DFT results

formula, space group, theory, remark, result
CdSiAsP, I2_12_12_1, r²SCAN+rVV10, -, formation enthalpy -0.23 eV per atom
ZnAl2S4, I-4, DFT (r2SCAN), -, optical dielectric constant calculated with r2SCAN 4.74
Zn(N3)2, P2_1/c, r²SCAN+rVV10, -, G-modulus 12 GPa; Young's modulus E 33 GPa
dolomite-type MnSn(BO3)2, -, r²SCAN+U, -, computed smallest valence-to-conduction band separation at the same k-point 3.13 eV
(001)-oriented CaSc2O4 surface, Pnma, r²SCAN+rVV10, -, semilocal EA 2.15 eV; IE (semilocal DFT) 6.16 eV
Ba4TiN4, P-1, DFT (r2SCAN), -, formation enthalpy -1.02 eV per atom
(11-1)-oriented Rh4Al13 surface, C2/m, DFT (r2SCAN), -, workfunction 4.22 eV
(10-1)-oriented K3Ca2SbO6 surface, C2/m, r²SCAN+rVV10, -, semilocal EA 0.81 eV; IE (semilocal DFT) 4.31 eV
(001)-oriented NdCoAsH surface, P4/nmm, DFT (r2SCAN), -, surface energy γ 1.22 J/m2
Mg15TiSi8O32, R-3m, r²SCAN0, the magnetic order is undecided, largest site-resolved magnetic moment 1.29 Bohr magnetons; volume magnetization μ0M 0.04 T
SrCaZn, P4/nmm, DFT (r2SCAN), -, formation enthalpy -0.14 eV per atom
HfMoO4, C2/m, hybrid DFT (HSE06), -, computed electronic band gap 1.35 eV